First-principles data

Formula & Space group & Functional & Incompressibility [GPa] \\
\hline
Y3Rh2Au3 & P-62m & DFT (r2SCAN) & 110 \\
rhombohedral Fe$_{17}$Gd$_2$ & #166 & DFT (r2SCAN) & 135 \\